RPBE//rev-vdW-DF2 run on reaction Rh(C2H4)2(Cp)* → Rh(cyclo[CCHCHCHCH])(C2H4)2* + H* on Rh(211) precovered with 7.3 CO per nm², in-plane cell area 1.78 nm² (remark: an adsorbate's ring lies on the surface, and has nearly left its metal; an adsorbed state may be short-lived; the reactant is unbound in this method, so this means little) finished: forward activation barrier from the adsorbed reactant = 0.59 eV
r2SCAN+rVV10//rev-vdW-DF2 run on the reaction Al(CH3CH(CH2)CH3)(iPr-amd)* → Al(iPr-amd)* + CH3CH(CH2)CH3* on Al-terminated NiAl(100), iPr-amd: N,N'-diisopropylacetamidinate (remark: the same calculation in rev-vdW-DF2 missed its lab check) finished: forward activation barrier from the adsorbed reactant = 1.59 eV
RPBE//rev-vdW-DF2 run on dissociation of adsorbed CH₃OH into adsorbed CH₃O and H on Ir(111) at an EtCp precoverage of 1.9 nm⁻², in-plane cell area 1.61 nm² (remark: the reactant is unbound in this method, so this means little) finished: forward activation barrier from the adsorbed reactant = 1.00 eV
r2SCAN+rVV10//rev-vdW-DF2 run on the reaction RuCp2* → Ru(Cp)* + (Cp)* on Ru(10-15) precovered with 8.9 O per nm², 1.69 nm² cell (remark: the same calculation in rev-vdW-DF2 missed its lab check on clean surfaces' barriers; the layer rearranges into a higher form than its reference, and a lower one may exist; an adsorbate's ring lies on the surface, and has nearly left its metal; the layer has a lower arrangement that the search missed; the search may have missed a lower arrangement of the layer) finished: forward activation barrier from the adsorbed reactant = 0.55 eV
RPBE//rev-vdW-DF2 run on reaction AlH3(N(CH3)3)* → AlH3* + N(CH3)3* on Mo(110) precovered with 2.9 (CH3)3CN per nm², in-plane cell area 1.75 nm² (remark: it may split as it lands; only an estimate, as no saddle converged) finished: forward activation barrier from the adsorbed reactant = 0.86 eV